Simulation summary

formula & space group & case & functional & remark & IP [eV] & experimental value \\
\hline
CdS & R3m & (11-20) surface, 10.3 Å film & mBEEF & - & 6.45 & CdS (phase not stated): ionisation energy 7.26 eV (photothreshold) \\
(010)-oriented Cl$_{4}$CsCu$_{2}$Tl surface & I222, No. 23 & 4.0 Å thin film & vdW-DF2 & - & 6.01 & - \\
In2Ga2SSe3 & Pm & sheet, 1 layer & HSEsol & doubtful & 6.56 & - \\
(10$\bar{1}$0)-oriented Pb$_{3}$S$_{2}$Se$_{4}$Sn$_{3}$ surface & P$\bar{3}$m1, No. 164 & 10.9 Å thin film & optB86b-vdW & - & 4.77 & - \\
BaMgY2O5 & Immm & (100) surface, 3.8 Å film & GGA-PBEsol & - & 4.27 & - \\
(100)-oriented CuGe$_{2}$O$_{7}$Sr$_{2}$ surface & P$\bar{4}$2$_{1}$m, No. 113 & 8.3 Å thin film & SOGGA & - & 4.23 & - \\
W2S3Se & P21/m & sheet, 2 layers & r2SCAN+D3(BJ) & - & 5.06 & - \\
(100)-oriented ordered K$_{0.2}$Na$_{0.8}$I surface & I4/mmm, No. 139 & 9.3 Å thin film & MS-PBEl & - & 5.57 & - \\
(10$\bar{1}$0)-oriented Ba$_{2}$S$_{3}$Sr surface & P$\bar{3}$m1, No. 164 & 15.2 Å thin film & HSEsol & - & 4.24 & - \\
(100)-oriented Ag$_{2}$CuSe$_{4}$Sn surface & I$\bar{4}$, No. 82 & 11.7 Å thin film & r2SCAN+D3(BJ) & - & 5.24 & - \\
calcium wolframate (CaWO$_{4}$) & P2/c, No. 13 & (010) slab, 5.8 Å thin film & HSE06 & - & 8.60 & - \\
BrClZr & P2$_{1}$/m, No. 11 & nanosheet, 1L & mBEEF & - & 4.85 & - \\
(11$\bar{2}$0)-oriented AuCuF$_{6}$ surface & R$\bar{3}$, No. 148 & 10.6 Å thin film & LAK & - & 8.89 & - \\
(11$\bar{2}$0)-oriented AuBa$_{2}$IO$_{2}$ surface & R$\bar{3}$m, No. 166 & 6.5 Å thin film & BEEF-vdW & - & 4.11 & - \\
(311)-oriented α-elemental tin surface & - & 7.9 Å thick hydrogen-passivated film & HSE06 & - & 5.22 & - \\
(100)-oriented K$_{2}$NaNbO$_{4}$ surface & I$\bar{4}$, No. 82 & 5.7 Å thin film & vdW-DF2 & - & 4.77 & - \\
Pb5SSe3Te & I4mm & (100) surface, 8.7 Å film & GGA-PBEsol & - & 4.59 & - \\
(11$\bar{2}$0)-oriented BiCsHIn surface & P3m1, No. 156 & 4.8 Å thin film & GGA-PBEsol & - & 3.88 & - \\
iridium diphosphide (IrP$_{2}$) & P2$_{1}$/c, No. 14 & (010) slab, 5.8 Å thin film & r2SCAN+D3(BJ)-ATM & - & 5.46 & - \\
(11$\bar{2}$0)-oriented Au$_{3}$RbSi surface & R3m, No. 160 & 10.2 Å thin film & r²SCAN & - & 3.74 & - \\
(110)-oriented thortveitite-type manganese(II) diarsenate surface & - & 10.4 Å thin film & HSE12 & not the ground state & 7.46 & - \\
TlTaF6 & Fm-3m & (001) surface, 9.4 Å film & r²SCAN & - & 8.65 & - \\
BRbS$_{2}$ & - & (11$\bar{2}$0)-oriented film, thickness ≈ 8 Å & vdW-DF-C09 & - & 3.86 & - \\
(010)-oriented Cd$_{3}$Hg$_{2}$S$_{2}$Te$_{3}$ surface & Cm, No. 8 & 8.8 Å thin film & HSE03 & - & 5.81 & - \\
(11$\bar{2}$0)-oriented BaLiP surface & P6$_{3}$/mmc, No. 194 & 9.0 Å thin film & r²SCAN & - & 2.94 & - \\
(101)-oriented Lu$_{2}$MoO$_{6}$ surface & I$\bar{4}$2m, No. 121 & 15.4 Å thin film & HISS & - & 8.18 & - \\
nickel(II) selenite (NiSeO$_{3}$) & Pnma, No. 62 & (100) slab, 11.7 Å thin film & r²SCAN & not the ground state & 7.05 & - \\
I$_{6}$Mg$_{2}$Mn & P$\bar{3}$1m, No. 162 & nanosheet, 2-layer stack & HSE06 & - & 6.74 & - \\
scandium orthoniobate (ScNbO$_{4}$) & C2/c, No. 15 & (110) slab, 9.0 Å thin film & TASK & - & 6.08 & - \\
W2SeTe3 & P21/m & sheet, 2 layers & revTPSS & - & 4.57 & - \\
hexagonal diamond Si & P63/mmc & (10-11) surface, 13.2 Å film, hydrogen-capped & LDA & - & 4.63 & - \\
(11$\bar{2}$0)-oriented Cd$_{3}$Hg$_{2}$SeTe$_{4}$ surface & R3m, No. 160 & 6.8 Å thin film & N12-SX & - & 5.39 & - \\